DFT results

Calculations on tetragonal ZrNbO4 (zirconium niobium oxide) (I41md) (start: r²SCAN) with G0W0 from r2SCAN yield a quasiparticle weight Z at the Fermi level by G0W0 from r2SCAN of 0.54, a narrowing of the bands at the Fermi level by G0W0 from r2SCAN of 10 % and an occupied bandwidth by G0W0 from r2SCAN of 0.53 eV.

With G0W0 from r2SCAN, we obtain for cubic Li-Nb-Mn-Al compound LiNbMnAl (F-43m) (start: r²SCAN) a quasiparticle weight Z at the Fermi level by G0W0 from r2SCAN of 0.66, a narrowing of the bands at the Fermi level by G0W0 from r2SCAN of -1 % and an occupied bandwidth by G0W0 from r2SCAN of 4.43 eV.